Simulation summary

crystal	symmetry	functional	mean atomic volume [Å³/atom]
CoMnPt	P3m1	DFT-PBEsol	12.7
ordered Sn0.25Ge0.25Si0.5O2	Pmmm	DFT-PBE	9.7